Computed values

crystal & symmetry & case & functional & computed direct band gap [eV] & experiment \\
\hline
ScAlN2 & P4/mmm & -1.6% biaxial strain in the (110) plane & HSE03 & 1.531 & - \\
cubic perovskite YAlO3 & - & - & AM05 & 3.432 & - \\
OI-HfO2 & - & - & PBEsol & 3.927 & HfO2 (phase not stated): smallest direct gap = 5.9 eV \\
AlScO3 & Pnma & - & HSE03 & 4.635 & - \\